A surface Ti atom (bonded to 5 N, and to Cl of the adsorbate; level with the adsorbate-free surface's top heavy atom; one of 3 alike) beside intact adsorbed MoOCl4 on pristine TiN (100) facet (adsorption density 0.86 nm⁻²) was studied in r2SCAN+rVV10 (remark: partly dissociated, with a bond stretched by over 18%; may be in another magnetic state), where its minimum bond distance r_min(Ti–N) equals 2.10 Å, its longest Ti–N bond equals 2.16 Å and its d(Ti–Cl_ads) equals 2.42 Å.